Computed values

Compound  Space group  Method  Remark  ΔH_mix relative to SnSi3 (R3m) and SnPb3 (R3m) [meV per atom]
SnPbSi2  R3m, rhombohedral  SCAN+rVV10  doubtful: it includes the strain energy of another functional's geometry  158.0